Computed values

cubic InPd4Se8 (space group F-43m) / DFT-r2SCAN / λ at the reflectance dip: 480 nm / dip reflectance: 44 %
cubic InZnAgLa (space group F-43m) / DFT-r2SCAN / λ at the reflectance dip: 410 nm / dip reflectance: 45 %
tetragonal AgLa4 (space group I4/mmm) / DFT-r2SCAN / λ at the reflectance dip: 630 nm / dip reflectance: 60 %
tetragonal IrRhSrP2 (space group I-4m2) / DFT-r2SCAN / λ at the reflectance dip: 520 nm / dip reflectance: 34 %
trigonal Pt2AcLiSi2 (space group P-3m1) / DFT-r2SCAN / λ at the reflectance dip: 700 nm / dip reflectance: 46 %
Sr2Ag3Ga4Al (space group P-4m2) / DFT-r2SCAN / λ at the reflectance dip: 420 nm / dip reflectance: 46 %
hexagonal ZnIr (space group P-6m2) / DFT-r2SCAN / λ at the reflectance dip: 670 nm / dip reflectance: 49 %
hexagonal InAuYb (space group P-62m) / DFT-r2SCAN / λ at the reflectance dip: 420 nm / dip reflectance: 47 %